trigonal TlSbAs2O8 (P-3, #147) was studied in r2SCAN, where its dNN(As–O) equals 1.63 angstrom, its dNN(Sb–O) equals 1.97 angstrom and its dNN(Tl–O) equals 3.03 angstrom.

NH4Zn4(NH3)(PO4)3 (P-1) was studied in r2SCAN, where its dNN(N–H) equals 1.02 angstrom, its dNN(P–O) equals 1.52 angstrom and its dNN(Zn–O) equals 1.90 angstrom.

Within r²SCAN+rVV10, orthorhombic RbMgIn2Cl5 (rubidium magnesium indium chloride) (Immm, #71) is found to have a dNN(Mg–Cl) of 2.42 angstrom, a dNN(In–Cl) of 3.08 angstrom and a dNN(Rb–Cl) of 3.53 angstrom.

tetragonal Mn2FeGe5 (manganese iron germanide) (P-4n2, #118) was studied in r2SCAN, where its dNN(Mn–Ge) equals 2.40 angstrom and its dNN(Fe–Ge) equals 2.41 angstrom.

Within r²SCAN+rVV10, triclinic C13H12AgN3S2 (P-1, #2) is found to have a dNN(C–H) of 1.08 angstrom, a dNN(C–N) of 1.17 angstrom, a closest C–C contact distance of 1.38 angstrom, a dNN(C–S) of 1.65 angstrom and a dNN(Ag–N) of 2.35 angstrom.

Within r²SCAN+U, triclinic V2O3 (vanadium oxide) (P-1, #2) is found to have a dNN(V–O) of 1.89 angstrom.

NaAg2F3 (Pmmn) was studied in r2SCAN, where its dNN(Na–F) equals 2.26 angstrom and its dNN(Ag–F) equals 2.36 angstrom.

Within r2SCAN, tetragonal LuPuO4 (lutetium plutonium oxide) (P4/mmm, #123) is found to have a dNN(Pu–O) of 2.26 angstrom and a dNN(Lu–O) of 2.30 angstrom.

trigonal La2SbS (P-3m1, #164) was studied in r²SCAN+rVV10, where its dNN(La–S) equals 2.98 angstrom and its dNN(La–Sb) equals 3.18 angstrom.

Within r2SCAN, monoclinic Sr-Cu-Zn compound Sr4Cu2Zn3 (C2/m, #12) is found to have a dNN(Cu–Zn) of 2.53 angstrom and a dNN(Sr–Cu) of 3.06 angstrom.

Within r²SCAN+rVV10, C11H8Cl2N2OZn (C2/c) is found to have a dNN(H–C) of 1.08 angstrom, a dNN(C–O) of 1.22 angstrom, a dNN(N–C) of 1.34 angstrom, a closest C–C contact distance of 1.38 angstrom, a dNN(N–Zn) of 2.04 angstrom and a dNN(Zn–Cl) of 2.21 angstrom.

rhombohedral W-Mn-Fe compound WMnFe (R-3m, #166) was studied in r2SCAN, where its closest Fe–Fe contact distance equals 2.28 angstrom, its closest Mn–Mn contact distance equals 2.37 angstrom, its dNN(Mn–Fe) equals 2.40 angstrom, its dNN(W–Fe) equals 2.76 angstrom and its dNN(W–Mn) equals 2.77 angstrom.

Within r²SCAN+rVV10, tetragonal ULaO2I2 (P4mm, #99) is found to have a dNN(U–O) of 2.37 angstrom, a dNN(La–O) of 2.38 angstrom, a dNN(U–I) of 3.41 angstrom and a dNN(La–I) of 3.45 angstrom.

Within r²SCAN+U, SrSnVF6 (P-31c) is found to have a dNN(V–F) of 2.09 angstrom, a dNN(Sn–F) of 2.41 angstrom and a dNN(Sr–F) of 2.43 angstrom.

orthorhombic Ti-Mo compound TiMo3 (Immm, #71) was studied in r2SCAN, where its closest Mo–Mo contact distance equals 2.69 angstrom and its dNN(Ti–Mo) equals 2.71 angstrom.

Within r2SCAN, CaBi2IrO8 (Cmmm) is found to have a dNN(Ir–O) of 1.94 angstrom, a dNN(Bi–O) of 2.14 angstrom and a dNN(Ca–O) of 2.23 angstrom.

RbF4 (P1) was studied in r2SCAN, where its closest F–F contact distance equals 1.48 angstrom and its dNN(Rb–F) equals 2.79 angstrom.

Within r2SCAN, rhombohedral Y-Mg-Ir compound Y3MgIr8 (R3m, #160) is found to have a closest Ir–Ir contact distance of 2.63 angstrom, a dNN(Y–Ir) of 3.03 angstrom and a dNN(Mg–Ir) of 3.05 angstrom.

Within r2SCAN, rhombohedral Zn3FeCr8Se16 (zinc iron chromium selenide) (R3m, #160) is found to have a dNN(Fe–Se) of 2.44 angstrom, a dNN(Zn–Se) of 2.45 angstrom and a dNN(Cr–Se) of 2.54 angstrom.

Within r²SCAN+rVV10, Cs3Mg2SnCl9 (P-3m1) is found to have a dNN(Mg–Cl) of 2.50 angstrom, a dNN(Sn–Cl) of 2.78 angstrom and a dNN(Cs–Cl) of 3.64 angstrom.

monoclinic Ca-Pd-Au compound Ca4PdAu (C2/c, #15) was studied in r2SCAN, where its dNN(Ca–Pd) equals 2.94 angstrom and its dNN(Ca–Au) equals 3.01 angstrom.

orthorhombic CuNiRhS4 (copper nickel rhodium sulfide) (Imma, #74) was studied in r2SCAN, where its dNN(Cu–S) equals 2.26 angstrom, its dNN(Ni–S) equals 2.28 angstrom and its dNN(Rh–S) equals 2.35 angstrom.

Be(NO3)2·4H2O (I-42d) was studied in r²SCAN+rVV10, where its dNN(H–O) equals 0.98 angstrom, its dNN(N–O) equals 1.24 angstrom and its dNN(Be–O) equals 1.61 angstrom.

Within r2SCAN, tetragonal Th2CdN2Se2 (P4_2/nmc, #137) is found to have a dNN(Th–N) of 2.33 angstrom and a dNN(Cd–Se) of 2.68 angstrom.

Within r2SCAN, Hf2Ru5B2As (P4/mbm) is found to have a dNN(Ru–B) of 2.21 angstrom, a dNN(Ru–As) of 2.58 angstrom and a dNN(Hf–B) of 2.65 angstrom.

Within r2SCAN, monoclinic Au-Zn compound Au3Zn5 (C2/m, #12) is found to have a closest Zn–Zn contact distance of 2.55 angstrom, a closest Au–Au contact distance of 2.58 angstrom and a dNN(Au–Zn) of 2.62 angstrom.

Within r²SCAN+rVV10, monoclinic Sn6P2TeSe3 (C2/m, #12) is found to have a dNN(Sn–P) of 2.77 angstrom, a dNN(Sn–Se) of 2.84 angstrom and a dNN(Sn–Te) of 3.03 angstrom.

RbMgBrCl2 (P4/mmm) was studied in r²SCAN+rVV10, where its dNN(Mg–Cl) equals 2.49 angstrom, its dNN(Mg–Br) equals 2.66 angstrom and its dNN(Rb–Br) equals 3.52 angstrom.

Within r2SCAN, orthorhombic La-Gd-Ni-In compound LaGdNi4In2 (Pmm2, #25) is found to have a closest Ni–Ni contact distance of 2.51 angstrom, a dNN(Ni–In) of 2.60 angstrom, a dNN(La–Ni) of 2.67 angstrom and a dNN(Gd–Ni) of 2.68 angstrom.

orthorhombic La-Rh-Au compound La5RhAu2 (Pbam, #55) was studied in r2SCAN, where its dNN(La–Rh) equals 2.84 angstrom and its dNN(La–Au) equals 3.11 angstrom.

orthorhombic TiOBr (Pmmn, #59) was studied in r²SCAN+U+rVV10, where its dNN(Ti–O) equals 1.96 angstrom and its dNN(Ti–Br) equals 2.56 angstrom.

Y2RhCu (P21/m) was studied in r2SCAN, where its dNN(Rh–Cu) equals 2.66 angstrom and its dNN(Y–Rh) equals 2.91 angstrom.